Calculated properties

* low-density amorphous structure of InGaZnO4 at 5.24 grams per cubic centimetre, O atom (bonded to 2 In, 1 Ga and 1 Zn at 1.86 to 2.19 Å), quenched structure 5, no defects: LAK on r2SCAN geometries (remark: such values missed their lab check; a learned potential made the glass) C_Q (e²qQ/h) of ¹⁷O 3.06 MHz